Calculated properties

Formula & Space group & Functional & Result \\
\hline
AcCrUO6 & P-31c, #163 & r2SCAN+U & net moment 0.00 μB per atom \\
La2MgPd4Zn3 & P-4m2 & r2SCAN & shear modulus 20.7 GPa; Young's modulus 57.7 GPa; Poisson ratio 0.39; density 7.78 g/cm³; hydrostatic bulk modulus 91.1 GPa; universal anisotropy index 0.19 \\
YNi2Ga & Pmma, #51 & r2SCAN & mean Bader charge (Y) 1.63 e; mean Bader charge (Ni) -0.54 e; mean Bader charge (Ga) -0.54 e \\
TiCo4In & F-43m & r2SCAN & site moments (Ti) -0.69 μB; site moments (Co) 1.86 μB \\
Mg3PdIn3Ge2 & P-62m, #189 & r2SCAN & volume 20.5 Å³ per atom \\
RhZn3 & I4/mmm, #139 & r2SCAN & interband ε2 (3 eV) 11; interband ε2 (5 eV) 8.6 \\
Y8CoIn3 & P63mc & r2SCAN & quadrupole coupling size (In) 98.7 MHz; highest NQR line (In) 15.6 MHz \\
K2TcO4 & C2/m, #12 & r2SCAN shifted to the HSE06 gap & computed onset above band gap 0.88 eV; onset of direct absorption at 10 per μm 2.89 eV; direct absorption at 589 nm 0.54 per μm; efficiency of an ideal solar cell 0.5 μm thick by direct absorption 5.0 % \\